1. Zr6Co2N (P21/c): r2SCAN r2SCAN plasma frequency 1.72 eV, line resistivity at 8 nm linewidth and 300 K (square cross-section, r2SCAN) 202.6 μΩ-cm, phonon-limited resistivity at 77 K from the Ziman formula (r2SCAN) 32.12 μΩ-cm, τ_Drude (300 K, r2SCAN) 8.3 fs, temperature coefficient of resistivity (TCR) due to electron-phonon scattering at 300 K 0.360 % per K, maximum-to-minimum directional resistivity ratio from the r²SCAN functional 1.37
2. gamma′-gallium selenide (R-3m, #166): HSE06+D3 theoretical lowest direct bandgap 1.67 eV, density 5.19 g/cm³, formation energy with respect to competing phases 5 meV atom⁻¹ [observed: GaSe (hexagonal layered): smallest direct gap = 2.2 eV; GaSe (hexagonal, layered): density = 5.03 g/cm³]
3. V2Si2O7 (Fd-3m): HSE06 (remark: the magnetic order is undecided) magnetic moment per atom 0.36 μB/atom
4. AgCuAl2S4 (I-42m): r2SCAN atomic volume 19.7 Å3/atom
5. rock-salt lead telluride (Fm-3m, #225): HSE06+D3 formation energy per atom -0.44 eV atom⁻¹ [observed: formation enthalpy = -69.1 kJ/mol]
6. Ag2ZnGeSeS3 (Cm, #8): r2SCAN atomic volume 22.2 Å3/atom
7. Ba6ZrO8 (Fm-3m, #225): r²SCAN+rVV10 maximum acousto-optic figure of merit M_2 for longitudinal waves 1.34 10⁻¹⁵ s³/kg, largest Brillouin scattering figure of merit n⁷p²/ρv 54.9 10⁻⁹ m² s/kg, mean refractive index change per unit pressure 2.46 10⁻³ per GPa, highest photoelastic stress coefficient 5.03 per TPa
8. AuZnGa (F-43m): Ziman's formula (on r²SCAN's electron-phonon coupling, with PBEsol's spin-orbit correction) temperature coefficient of the phonon-limited resistivity at 300 K (r2SCAN, with any spin-orbit correction) 0.344 % per K
9. AgCuZrTe3 (C2/m, #12): r²SCAN+rVV10 magnetic moment per atom 0.00 μB/atom
10. ScPdAl (P-62m, #189): r2SCAN K_0 116 GPa
11. Ag2InAlO4 (P-3m1, #164): full matrix elements in PBEsol, on HSE06's bands mobility of holes computed using the full matrix elements 11 cm²/(V s)
12. CdAlSbTe (R3m, #160): HSE06 theoretical lowest direct bandgap 1.68 eV, theoretical E_g (with SOC) 1.42 eV
13. Ti3GeC2 MAX phase: r2SCAN magnetic moment per atom 0.00 μB/atom
14. Ti2MoPb (P4/mmm, #123): r2SCAN shear modulus μ 57 GPa, elastic modulus 149 GPa
15. Tb2PtGa4Si2 (I4/mmm, #139): r2SCAN (remark: 4f levels left out) theoretical bandgap energy 0.00 eV
16. Y4Bi3Te (R-3m, #166): r²SCAN+rVV10 atomic volume 30.7 Å3/atom
17. Nb2Zn3Al (P63/mmc): r2SCAN magnetic moment per atom 0.00 μB/atom
18. HfTa2C3 (Immm): Meep, on r²SCAN ER of the wire-grid polarizer (WGP) at 193 nm 25.3 dB, pass-axis transmittance of the wire grid at 193 nm 30 %
19. HgPd4Te3 (Imm2, #44): r²SCAN, intrinsic part, bands filled at 300 K σ_SH (r2SCAN, spin ∥ spin current) 235 ħ/e S/cm, intrinsic spin Hall conductivity calculated with r²SCAN 196 ħ/e S/cm
20. Sc6Al2N (Fm-3m, #225): PBEsol magnetic moment per atom 0.00 μB/atom
21. CuMnVO4 (Cmcm, #63): r²SCAN+U, with HSE06's ε∞ highest optical phonon frequency for q → 0 including the nonanalytic term 893 1/cm
22. delta-Pd2Al3: r2SCAN K_0 141 GPa
23. BaZnAsF (P4/nmm, #129), temperature: 300, grain: 23: Boltzmann equation in r²SCAN average lattice thermal conductivity at 300 K from the Boltzmann transport equation with r2SCAN 4.13 W/m·K, smallest eigenvalue of the κ_L tensor at 300 K (r2SCAN-BTE) 3.17 W/m·K, max-to-min anisotropy ratio of the phonon thermal conductivity at 300 K from r²SCAN BTE calculations 1.45, mean relative phonon linewidth at 300 K (BTE, r2SCAN) 2.28 %, κ_l,avg at T = 300 K and grain size d = 23 nm from r²SCAN Boltzmann transport calculations 2.06 W/m·K
24. Zr2Fe3Ni4 (C2/m, #12): r²SCAN+rVV10 (remark: the magnetic order is undecided) maximum on-site magnetic moment 2.54 μ_B, net magnetization 0.76 T, abs((N_↑ − N_↓)/(N_↑ + N_↓)) at E_F 34 %, lowest energy among non-FM spin configurations, referenced to FM 3 meV per magnetic atom